Calculated properties

ordered Sc0.75Al0.25N (I4/mmm) was studied in GGA-PBE, where its B_0 equals 205 GPa.
Within MACE-MPA-0 (machine-learned potential), Ga2SiO5 (Pnma) is found to have a B_0 of 125 GPa.
europium palladium silver arsenide (EuPdAgAs2) (P4/nmm) was studied in MACE-MPA-0 (machine-learned potential), where its B_0 equals 69 GPa.
Within r²SCAN, ordered Sn0.5Si0.5O2 (Cmmm) is found to have a B_0 of 260 GPa.